Calculated properties

SiSn (Ama2), (100) surface, 4.2 Å film, hydrogen-capped
functional: DFT (PBEsol)
ionization potential: 5.0 eV

spinel CdIn2O4
functional: DFT (PBE)
energy of formation: -1.4 eV per atom

GaP (P3m1), Pb substituting for Ga, 1 in 18
functional: DFT (PBEsol)
lattice constant a: 3.867 Å
lattice constant c: 6.342 Å
mean distance from the doped site to its 4 nearest neighbours: 2.631 Å
change in volume per atom: 2.357 %

cubic ordered Al0.75In0.25N (P-43m), substitutional Fe on the In site, 1 of 4 replaced
functional: DFT (PBE)
net spin moment of the cell: 5.001 μB
largest spin moment on one atom: 3.702 μB

Al2In2PAs2Sb (Pmm2)
functional: revTPSS
energy of formation: -0.2 eV per atom

hexagonal LaGa2 (P6/mmm), (11-20) surface, 10.7 Å thick film
functional: DFT (PBEsol)
work function: 3.9 eV

B2 CsBr, (110) surface, 18.0 Å thick film
functional: WC
calculated smallest direct gap: 4.075 eV
measured: bulk CsBr (CsCl type, Pm-3m): band gap 7.3 eV (mostly low-temperature values)

monoclinic ordered Si0.5Ge0.5 (Cc), substitutional P on the Si site (next to 3 Ge and 1 Si), with 16.7% phosphorus
functional: DFT (PBE)
calculated gap between filled and empty levels: 0.000 eV

monoclinic ordered AlAs0.75P0.25 (Pm)
functional: DFT (PBE)
longitudinal speed of sound in a polycrystal: 5.959 km/s
transverse speed of sound in a polycrystal: 3.409 km/s
elastic Debye temperature: 392.5 K

trigonal CdSiS3 (P3m1)
functional: PBEsol+D3+SOC
density of states at the Fermi level: 0.310 states/eV per atom

antiperovskite La3InC, neutral missing C atom, relative to the pure elements, supercell of 40 atoms
functional: revPBE
remark: doubtful: it includes the strain energy of another functional's geometry
defect formation energy: 0.1 eV

rhombohedral YGaO3 (R-3c)
functional: revPBE
mean electron mass: 0.53 electron masses